{"compound": "La₂NICl₂", "space_group": "C2/m", "method": "r2SCAN+rVV10", "distance to the next valence band [eV]": 0.27}
{"compound": "YAg₃Se₃", "space_group": "R3̄", "method": "r²SCAN", "distance to the next valence band [eV]": 0.00}
{"compound": "SrAg2F8", "space_group": "I422", "method": "r²SCAN", "distance to the next valence band [eV]": 0.07}
{"compound": "Cs₄PbSn₃Cl₁₂", "space_group": "Im3̄m", "method": "r2SCAN+rVV10", "distance to the next valence band [eV]": 2.00}
{"compound": "KYSiSe₄", "space_group": "P2₁", "method": "r2SCAN+rVV10", "distance to the next valence band [eV]": 0.00}
{"compound": "GeOF2", "space_group": "P21", "method": "r2SCAN+rVV10", "distance to the next valence band [eV]": 0.00}
{"compound": "Cd2ZrSnO6", "space_group": "R3", "method": "r²SCAN", "distance to the next valence band [eV]": 0.00}
{"compound": "Rb₂K₂CdAs₂", "space_group": "R3̄m", "method": "r2SCAN+rVV10", "distance to the next valence band [eV]": 0.28}
{"compound": "SrTeS3", "space_group": "Pnma", "method": "r2SCAN+rVV10", "distance to the next valence band [eV]": 0.00}
{"compound": "PmHBr₂", "space_group": "R3m", "method": "r2SCAN+rVV10", "distance to the next valence band [eV]": 0.99}
{"compound": "KYGe₂Cl₈", "space_group": "P1̄", "method": "r2SCAN+rVV10", "distance to the next valence band [eV]": 0.04}
{"compound": "RbInBiH", "space_group": "R3m", "method": "r2SCAN+rVV10", "distance to the next valence band [eV]": 0.00}
{"compound": "Tl₂TmInBr₆", "space_group": "R3", "method": "r2SCAN+rVV10", "distance to the next valence band [eV]": 0.93}
{"compound": "K₂AtCl", "space_group": "R3̄m", "method": "r2SCAN+rVV10", "distance to the next valence band [eV]": 0.00}
{"compound": "Cs₂LiScCl₆", "space_group": "R3̄m", "method": "r2SCAN+rVV10", "distance to the next valence band [eV]": 0.04}
{"compound": "Ca5Al2Si3O14", "space_group": "C2/c", "method": "r²SCAN", "distance to the next valence band [eV]": 0.00}
{"compound": "BaAl₂Se₄", "space_group": "P4/nbm", "method": "r2SCAN+rVV10", "distance to the next valence band [eV]": 0.00}
{"compound": "Ba7H12At2", "space_group": "P-6", "method": "r²SCAN", "distance to the next valence band [eV]": 0.00}
{"compound": "Ba₁₄Sn₃As₁₂", "space_group": "R3", "method": "r2SCAN+rVV10", "distance to the next valence band [eV]": 0.00}
{"compound": "Ca₄PdN₂", "space_group": "Cmcm", "method": "r²SCAN", "distance to the next valence band [eV]": 0.00}
{"compound": "ZrRhBi", "space_group": "F-43m", "method": "r²SCAN", "distance to the next valence band [eV]": 0.00}
{"compound": "La₂GeO₄(CO₃)", "space_group": "P1̄", "method": "r²SCAN", "distance to the next valence band [eV]": 0.09}
{"compound": "LaScGeO₅", "space_group": "C2/c", "method": "r²SCAN", "distance to the next valence band [eV]": 0.02}
{"compound": "ZrIrCuSn", "space_group": "F-43m", "method": "r²SCAN", "distance to the next valence band [eV]": 0.00}
{"compound": "2H-PbI2", "space_group": "P-3m1", "method": "r2SCAN+rVV10", "distance to the next valence band [eV]": 0.69}
{"compound": "Ba₂HoO₃Cl", "space_group": "P4/nmm", "method": "r²SCAN", "distance to the next valence band [eV]": 0.00}
{"compound": "Fr₄Ca₃Cl₁₀", "space_group": "I4/mmm", "method": "r2SCAN+rVV10", "distance to the next valence band [eV]": 0.00}
{"compound": "LiInAs₂O₇", "space_group": "C2", "method": "r²SCAN", "distance to the next valence band [eV]": 0.05}
{"compound": "TlHoTe₂", "space_group": "R3̄m", "method": "r2SCAN+rVV10", "distance to the next valence band [eV]": 0.91}
{"compound": "Rb₂Sn₂SbAs", "space_group": "P3m1", "method": "r2SCAN+rVV10", "distance to the next valence band [eV]": 0.17}
{"compound": "CaScIO6", "space_group": "P-31c", "method": "r²SCAN", "distance to the next valence band [eV]": 0.00}
{"compound": "KCaCl₃", "space_group": "Pm3̄m", "method": "r2SCAN+rVV10", "distance to the next valence band [eV]": 0.00}